Calculated properties

Calculations on Si-H bond cleavage in Si(GeH3)2(SiH3)-H (a cluster model of SiGe) by F⁻ in aqueous solution (plus 3 explicit H2O, etchant conc. 1 M, proceeding associatively) with LC-ωPBE-D3(BJ)/SMD//B3LYP-D4 (remark: this method missed its lab check) yield a Gibbs free energy of association of the separated reactants into the reactant complex at 25 °C of 36.2 kJ mol⁻¹, a ΔG‡(TS1) vs. separated reactants (Si–F formation, 25 °C) of 67.9 kJ mol⁻¹, a free energy of the adduct intermediate relative to the isolated reactants at 25 °C of 64.5 kJ mol⁻¹, a Gibbs free energy of TS2 (Si–H bond cleavage with H transfer) relative to the separated reactants at 25 °C of 135.5 kJ mol⁻¹ and a Gibbs free energy change from the separated reactants to the product complex at 25 °C of 13.3 kJ mol⁻¹.